DFT results

## MnV2O7 [C2], neutral point defect v_O, at the O-rich extreme
r2SCAN+U results
E_f: 2.27 eV

## rocksalt TlCl, neutral point defect V_Cl, at the Cl-rich extreme
r2SCAN+rVV10 results
E_f: 3.53 eV

## Ca3(BO3)2 [R-3c], neutral Ca vacancy, Ca-rich
r²SCAN results
E_f: 10.07 eV

## 1T-SiS2 [P-3m1], neutral Si vacancy, Si-rich
r²SCAN results
E_f: 4.07 eV

## SrNdGaO4 [I4mm], neutral point defect V_O, at the O-rich extreme
r²SCAN results
E_f: 5.43 eV

## Li5AlO4 [Pmmn], neutral Al vacancy, Al-rich
r²SCAN results
E_f: 11.80 eV

## LiBiO3 [R-3], neutral point defect V_O, at the O-rich extreme
r²SCAN results
E_f: 1.22 eV

## LiAlO2 [P-3m1], neutral point defect V_Al, at the Al-rich extreme
r²SCAN results
E_f: 11.93 eV

## LiSiBO4 [R3], neutral point defect V_Si, at the Si-rich extreme
r²SCAN results
E_f: 12.76 eV

## beta-MnO2 [P42/mnm], neutral O vacancy, O-rich
r2SCAN+U results
E_f: 2.73 eV

## orthorhombic LaInO3, neutral point defect V_In, at the In-rich extreme
r²SCAN results
E_f: 8.44 eV

## KCuSe [P63/mmc], neutral point defect V_Se, at the Se-rich extreme
r²SCAN results
E_f: 3.68 eV